Simulation summary

We ran LAK on r2SCAN geometries on an O atom (neighbours Ga at 1.89 Å (which has 4 O), Zn at 2.06 Å (4 O), Zn at 2.08 Å (3 O), In at 2.17 Å (5 O); 2.83 Å from the defect) at interstitial H (charge -1; as H on metal; nearest metals Zn at 1.6 Å, Zn at 1.7 Å, Zn at 3.0 Å, Ga at 3.1 Å and Zn at 3.2 Å) in InGaZnO4 in the amorphous phase (remark: such values missed their lab check; a learned potential made the glass; usually not the lowest form at this charge) and found that its ¹⁷O quadrupolar coupling constant C_Q is 2.50 MHz and its quadrupolar asymmetry parameter ηQ is 0.51.